| compound | case | theory | remark | site-averaged O 1s CLS (32 sites, site BE minus mean O BE in the defect-free film) [eV] | O 1s core-level binding energy shift relative to the O average in the defect-free film (minimum over 32 sites) [eV] | ΔBE(O 1s) relative to the O mean in the defect-free film (max of 32 sites) [eV] | mean O 1s binding-energy shift of the 3 sites coordinated by 1 Ga and 1 Zn, referenced to the mean for O in the defect-free film [eV] | mean O 1s core-level binding-energy shift over the 4 sites bonded to 2 In (relative to the O mean in the defect-free film) [eV] | mean O 1s binding-energy shift of the 8 sites coordinated by 2 In and 1 Ga, referenced to the mean for O in the defect-free film [eV] |
|---|---|---|---|---|---|---|---|---|---|
| a-InGaZnO (In:Ga:Zn = 3:2:1) | hydroxyl's O at interstitial H (charge +1) | r2SCAN ΔSCF | a learned potential made the glass; without the cell's charged background, about 0.2 eV higher per unit of positive charge; some sites include a lasting rearrangement of the glass | 1.41 | 0.76 | 2.18 | 1.66 | 1.09 | 1.67 |